We ran PBE0-D3(BJ)//ωB97X-D3(BJ) on gaseous Ti(OtBu)2 (name: bis(tert-butoxo)titanium) (remark: not checked against measurements) and found that its IP_vert is 6.32 eV, its adiabatic IE is 6.06 eV, its vertical electron affinity is 0.37 eV, its AEA is 0.44 eV and its VDE of the anion is 0.45 eV. When the boron–fluorine complex (B(Si)–F(C)) in 4H-carborundum (most stable geometry for each charge state) is calculated with HSE (remark: its two charges lie on unlike sites or axes; not checked against measurements), the thermodynamic transition level ε(+2/0) relative to the valence band maximum at a hydrostatic volumetric strain of -1.5% is 1.768 eV, the thermodynamic transition level ε(+2/0) relative to the valence band maximum at a hydrostatic volumetric strain of +1.5% is 1.748 eV, the (+2/0) charge transition level above the VBM at -2% biaxial strain in the (001) plane is 1.570 eV, the ε(+2/0) − E_VBM for the lowest-energy orientation under [100] uniaxial stress at -1% strain is 1.627 eV and the ε(+2/0) − E_VBM for the lowest-energy orientation under [100] uniaxial stress at +1% strain is 1.717 eV. We ran r²SCAN on a Ga atom (bonded to 5 O; to 4 O without the defect; 3.21 Å from the defect) at an O vacancy holding two H (charge +2; as one H on metal and a hydroxyl; the missing O was bonded to 1 In, 1 Ga and 1 Zn; nearest metals Zn at 1.9 Å, In at 2.1 Å, Ga at 2.7 Å, Zn at 3.4 Å and Zn at 3.4 Å) in low-density a-InGaZnO₄ (ρ = 5.53 g/cm³) (remark: not checked against measurements; a learned potential made the glass; without the cell's charged background, about 0.2 eV higher per unit of positive charge; with the core hole its sign may differ) and found that its initial-state contribution to the Ga 1s binding energy shift from the average over Ga atoms in the defect-free film is 0.46 eV and its Ga 1s BE shift (initial state only, same atom, defective minus pristine) is 0.48 eV. We ran r2SCAN+rVV10 on (1-ethyl-1,4-cyclohexadiene)(ethylbenzene)ruthenium adsorbed on a full inhibitor layer of acetic acid (bound by AcOH + OH* → C2H3O2* + H2O; 3.4 per nm²), less one molecule per cell, on OH-terminated amorphous SiO₂ (4.1 OH nm⁻²) (1.45 nm² periodic slab model) (remark: crowded by its periodic images; one patch of a glass that a learned potential made; the slab has a lower form) and found that its nearest-neighbor distance from the molecule's H to surface Si is 2.80 Å, its precursor Ru height relative to the top of the undisturbed layer (highest heavy atom) is 0.2 Å and its Q_Bader(adsorbate) is 0.03 e.